First-principles data

| compound | symmetry | theory | result |
|---|---|---|---|
| PdCuSrF6 | C2 | r2SCAN+U | distance between the nearest copper and fluorine atoms 1.91 Å; distance between the nearest palladium and fluorine atoms 2.16 Å; distance between the nearest strontium and fluorine atoms 2.42 Å |
| NbAuAl | P-6m2 | r2SCAN | distance between the nearest gold and aluminum atoms 2.53 Å; distance between the nearest niobium and gold atoms 2.95 Å |
| Al5Mg7La | Imm2 | r2SCAN | smallest aluminum–aluminum separation d_min 2.80 Å; distance between the nearest magnesium and aluminum atoms 2.85 Å; smallest magnesium–magnesium separation d_min 2.91 Å; distance between the nearest lanthanum and magnesium atoms 3.39 Å |
| PuNi3-type Fe3Th | R-3m | r2SCAN | smallest iron–iron separation d_min 2.52 Å; distance between the nearest thorium and iron atoms 3.00 Å |
| Sn2Pd2Mg2Sr | R-3m | r2SCAN | distance between the nearest magnesium and palladium atoms 2.73 Å; distance between the nearest palladium and tin atoms 2.74 Å; distance between the nearest strontium and tin atoms 3.42 Å |
| Sn2Rh5Y | Immm | r2SCAN | distance between the nearest rhodium and tin atoms 2.57 Å; distance between the nearest yttrium and rhodium atoms 2.95 Å |
| Hg·NH3 | Aem2 | r2SCAN+rVV10 | distance between the nearest nitrogen and hydrogen atoms 1.02 Å; smallest mercury–mercury separation d_min 3.20 Å |
| Pt14PdRu | P4/mmm | r2SCAN | distance between the nearest ruthenium and platinum atoms 2.75 Å; smallest platinum–platinum separation d_min 2.76 Å; distance between the nearest palladium and platinum atoms 2.77 Å |
| Sn8Ni3Mg4 | P-4m2 | r2SCAN | distance between the nearest nickel and tin atoms 2.55 Å; distance between the nearest magnesium and nickel atoms 2.68 Å; distance between the nearest magnesium and tin atoms 3.00 Å |
| Zn2Mg7Ca3 | R-3m | r2SCAN | distance between the nearest magnesium and zinc atoms 2.79 Å; smallest magnesium–magnesium separation d_min 3.04 Å; distance between the nearest calcium and zinc atoms 3.52 Å; distance between the nearest calcium and magnesium atoms 3.58 Å |
| Zr2TiAgO | P4/mmm | r2SCAN | distance between the nearest titanium and oxygen atoms 2.02 Å; distance between the nearest zirconium and oxygen atoms 2.26 Å; distance between the nearest zirconium and silver atoms 3.03 Å |
| Cu6RhLi | P-6m2 | r2SCAN | smallest copper–copper separation d_min 2.52 Å; distance between the nearest lithium and copper atoms 2.57 Å; distance between the nearest rhodium and copper atoms 2.57 Å |
| Sr6AlSb2 | P-62m | r2SCAN+rVV10 | distance between the nearest strontium and antimony atoms 3.31 Å; distance between the nearest strontium and aluminum atoms 3.38 Å |
| Pd2Ba6N | P21/c | r2SCAN | distance between the nearest barium and nitrogen atoms 2.69 Å; distance between the nearest barium and palladium atoms 3.19 Å |
| Na2O2Cl | C2/m | r2SCAN | smallest oxygen–oxygen separation d_min 1.33 Å; distance between the nearest sodium and oxygen atoms 2.38 Å; distance between the nearest sodium and chlorine atoms 2.81 Å |
| AgCo4Ti5 | P4/mmm | r2SCAN | distance between the nearest titanium and cobalt atoms 2.56 Å; distance between the nearest titanium and silver atoms 2.91 Å |